With hybrid DFT (HSE06), we obtain for interstitial Co in 4H-SiC [P63mc] (4H polytype, charge 0, spin 1/2, about Cs symmetry, nucleus: C with 4 Si at 1.88 to 1.89 Å, 4.76 Å from the atom with the most spin, mean of 2 alike) (remark: this charge is never the stable one) an A_iso(¹³C) of 4.63 MHz, a dipolar ¹³C hyperfine coupling constant T (A∥ = a_iso + 2T) of 0.96 MHz, a spin-up minus spin-down electron count in the atom's Voronoi cell of 0.007 electrons, an integrated s spin density inside the atomic PAW sphere of 0.001 electrons and a p-projected spin magnetization within the atom's PAW sphere of 0.004 electrons.